DFT results

DFT (PBE) run on ScCoTe (F-43m), (110) surface, 6.4 Å film finished: γ_surf = 1.14 J m-2
r2SCAN meta-GGA run on Cd2Sn3O8(110) slab (#12), 10.9 Å thick film finished: γ_surf = 1.17 J m-2
PET-OMat-S (machine-learned potential) run on SnGeSeTe (Cm), (010) surface, 6.3 Å film finished: γ_surf = 0.30 J m-2
DFT (PBE) run on PtTe(11-20) slab (#166), 4.0 Å thick film finished: γ_surf = 0.74 J m-2
DFT (PBEsol) run on GaAlPSb(11-20) slab (#160), 8.2 Å thick film finished: γ_surf = 0.55 J m-2
r2SCAN meta-GGA run on MgYTl(10-10) slab (#189), 19.6 Å thick film (remark: doubtful: it includes the strain energy of another functional's geometry) finished: γ_surf = 1.27 J m-2
PET-OMat-S (machine-learned potential) run on Bi3SbS3Te3 (Cm), (010) surface, 6.3 Å film finished: γ_surf = 0.22 J m-2
PET-MAD-S 1.6 (machine-learned potential) run on orthorhombic RuB2(100) slab, 7.1 Å thick film finished: γ_surf = 2.91 J m-2